{"compound": "hydroxylated α-Al2O3(0001) (15.3 bridging OH/nm²)", "system": "Al atom (bonded to C and 2 Cl, and to O of the surface) of intact adsorbed AlMeCl2, coverage = 0.73/nm2", "method": "PBEsol ΔSCF on r2SCAN+rVV10 geometries", "remark": "its lab check passed, but had no case like this", "Al 2p3/2 chemical shift referenced to the substrate's own Al 2p3/2 line [eV]": 1.23}